Calculated properties

- Y3Au4Ga2 (001) surface [C2/m, no. 12], 7.7 Å thick film: HISS+SOC average DOS within approximately ±0.2 eV of the Fermi level 0.503 states/eV per atom
- Ba4SnP [P4/mmm], (101) surface, 18.2 Å film: HISS+SOC average DOS within approximately ±0.2 eV of the Fermi level 0.497 states/eV per atom
- MgRh4Zn3 (11-20) surface [R-3m, no. 166], 4.2 Å thick film: HSE06 hybrid DFT (remark: doubtful) average DOS within approximately ±0.2 eV of the Fermi level 0.457 states/eV per atom
- Sc3Co2Pd [P4/mmm], (110) surface, 8.9 Å film: BEEF-vdW average DOS within approximately ±0.2 eV of the Fermi level 0.753 states/eV per atom, spin polarization near EF -11.72 %, max. atomic spin moment ms 0.753 μ_B